V3SiC (Cmcm, no. 63) was studied in r²SCAN, where its shear modulus μ equals 125 GPa and its E equals 317 GPa.

Within r²SCAN+U, La3Co2Sb3O14 (R-3m) is found to have a shear modulus μ of 82 GPa and an E of 212 GPa.

Within r²SCAN+rVV10, thallium barium tin telluride (Tl4BaSnTe4) (P2/m, no. 10) is found to have a shear modulus μ of 15 GPa and an E of 38 GPa.

Within r²SCAN+rVV10, potassium telluride (K5Te3) (I4/m, no. 87) is found to have a shear modulus μ of 11 GPa and an E of 28 GPa.

pyrite-type PtAs2 was studied in r²SCAN+rVV10, where its shear modulus μ equals 101 GPa and its E equals 251 GPa.

Within r²SCAN, europium aluminum tantalum oxide (Eu2AlTaO6) (Fm-3m, no. 225) is found to have a shear modulus μ of 113.3 GPa and an E of 285 GPa.

Within r²SCAN+rVV10, BaZn2GeAs (I4mm) is found to have a shear modulus μ of 23 GPa and an E of 60 GPa.

Within r²SCAN, nickel germanide (NiGe) (P6_3/mmc, no. 194) is found to have a shear modulus μ of 57 GPa and an E of 152 GPa.

Within PBE, intermetallic BaMg2Cu2 (I4/mmm, no. 139) is found to have a shear modulus μ of 15 GPa and an E of 40 GPa.

Ce2Rh6B (Fm-3m) (no spin) was studied in r²SCAN, where its shear modulus μ equals 60 GPa and its E equals 162 GPa.

MoRhP (Pnma) was studied in r²SCAN, where its shear modulus μ equals 111 GPa and its E equals 290 GPa.

Na2Mg(CO3)2 (R-3, no. 148) was studied in r²SCAN, where its shear modulus μ equals 41 GPa and its E equals 105 GPa.

Within r²SCAN+rVV10, KNaP3 (Fmmm) is found to have a shear modulus μ of 8 GPa and an E of 22 GPa.

Within PBE, intermetallic BaMgIn (Pnma, no. 62) is found to have a shear modulus μ of 12 GPa and an E of 30 GPa.

Within r²SCAN, cesium gadolinium platinum boride (CsGdPt6B2) (P6/mmm, no. 191) is found to have a shear modulus μ of 27 GPa and an E of 69 GPa.

Within r²SCAN, yttrium cobalt hydride (YCoH6) (R-3m, no. 166) is found to have a shear modulus μ of 56 GPa and an E of 139 GPa.

Within r²SCAN, sodium rhenium oxide (NaReO4) (Cmcm, no. 63) is found to have a shear modulus μ of 7 GPa and an E of 18 GPa.

La2CoIrO6 (P21/c) was studied in r²SCAN+U, where its shear modulus μ equals 43 GPa and its E equals 120 GPa.

Within PBE, V3B4P (P-6m2) is found to have a shear modulus μ of 213 GPa and an E of 499 GPa.

Within PBE, molybdenum phosphide (Mo3P) (I-42m, no. 121) is found to have a shear modulus μ of 102 GPa and an E of 271 GPa.

Within r²SCAN+rVV10, GdPdZnGa3 (Cmcm) is found to have a shear modulus μ of 50 GPa and an E of 128 GPa.

HfSn2 (P6222) was studied in r²SCAN, where its shear modulus μ equals 61 GPa and its E equals 153 GPa.

Within r²SCAN, barium palladium antimonide (BaPdSb) (Pnma, no. 62) (no spin) is found to have a shear modulus μ of 24 GPa and an E of 61 GPa.

Within r²SCAN, YMnSi (P4/nmm) is found to have a shear modulus μ of 66 GPa and an E of 158 GPa.